First-principles data

Formula, Symmetry, System, Theory, Relative energy vs. the C222 ordering with 100% heteroatomic pairs [meV atom⁻¹]
ordered Hf0.25Zr0.5Ti0.25O2, P2, "P2 ordering, 25% unlike pairs", DFT-PBEsol, 0.398